cleavage of SiHCl₃* into SiHCl₂* and Cl* on NiSi(111) with Ni/Si termination and 6.9 preadsorbed Cl per nm² (1.16 nm² cell) was studied in r2SCAN+rVV10//rev-vdW-DF2 (remark: the same calculation in rev-vdW-DF2 missed its lab check on clean surfaces' barriers; the layer rearranges into a higher form than its reference, and a lower one may exist), where its Ea from the adsorbed reactant equals 2.09 eV, its activation barrier for the back reaction starting from separately adsorbed products equals 1.94 eV and its transition-state energy referenced to the vapour-phase reactant equals 1.70 eV.

CH₂C(CH₂)NCHCHN* → CH₂C(CH₂)N* + CHCHN* on Al-terminated NiAl(100) was studied in RPBE//rev-vdW-DF2, where its Ea from the adsorbed reactant equals 1.26 eV.

WBr(ad) → W(ad) + Br(ad) on the Si-terminated tetragonal WSi₂(112) slab pre-dosed with 14.5 Si per nm² (1.24 nm² cell) was studied in RPBE//rev-vdW-DF2 (remark: the surface itself rearranges; the layer rearranges into a lower form than its reference; the barrier may be too high, as the path starts above the reactants' lowest state; the search may have missed a lower arrangement of the layer), where its Ea from the adsorbed reactant equals 0.74 eV.

Within RPBE//rev-vdW-DF2, the reaction SiF2N(CH3)2* → SiFN(CH3)2* + F* on Si-terminated ZrSi2(021) (axes c < a < b) is found to have an Ea from the adsorbed reactant of 1.30 eV.

Within r2SCAN+rVV10//rev-vdW-DF2, the reaction Ru(dmbd)* → Ru(CH3C(CH)C(CH2)CH3)* + H* on Ru/Si-terminated CsCl-type RuSi(110) precovered with 14.4 Si per nm² (0.97 nm² cell, dmbd: 2,3-dimethylbutadiene) (remark: the same calculation in rev-vdW-DF2 missed its lab check on clean surfaces' barriers; the barrier may be too high, as the path starts above the reactants' lowest state; the surface itself rearranges; the layer rearranges into a higher form than its reference, and a lower one may exist; the barrier may be too low, as DFT didn't follow the whole path) is found to have an Ea from the adsorbed reactant of 1.92 eV.

the reaction AlH3(N(CH3)3)* → AlH3* + N(CH3)3* on Ru(0001) precovered with 2.5 acac per nm² (1.59 nm² cell, acac: acetylacetonate) was studied in optB88-vdW//rev-vdW-DF2 (remark: the same calculation in rev-vdW-DF2 missed its lab check on clean surfaces' barriers; the barrier may be too high, as the path starts above the reactants' lowest state; only an estimate, as no saddle converged), where its Ea from the adsorbed reactant equals 1.81 eV and its transition-state energy referenced to the vapour-phase reactant equals -1.48 eV.

dissociation of adsorbed SiCl₄ into adsorbed SiCl₃ and adsorbed Cl on Ni-terminated δ-Ni₂Si(100), axes ordered b < a < c, at a SiCl precoverage of 3.8 nm⁻² (1.05 nm² cell) was studied in rev-vdW-DF2 (remark: this method missed its lab check on clean surfaces' barriers; the saddle is mainly another motion than the bond's breaking), where its Ea from the adsorbed reactant equals 0.50 eV and its activation barrier for the back reaction starting from separately adsorbed products equals 1.52 eV.

Within rev-vdW-DF2, cleavage of hydrogen from surface-bound SiHCH₃, with SiCH₃ and H both staying adsorbed, on Mo₅Si₃(110) terminated by silicon (remark: this method missed its lab check) is found to have an Ea from the adsorbed reactant of 0.33 eV.